DFT results

Task: estimate the ωB97X-D3(BJ) result for the bimolecular gas-phase insertion step GeH2 + SiF4 → GeH2FSiF3.
Answer: q_Hirshfeld(Si) in the product 0.51 e and q_Hirshfeld(Ge) in the product 0.36 e

Q: What does ωB97X-D3(BJ) give for the bimolecular gas-phase insertion step GeH2 + SiH2I2 → GeH2ISiH2I?
A: The q_Hirshfeld(Si) in the product is 0.19 e and the q_Hirshfeld(Ge) in the product is 0.19 e.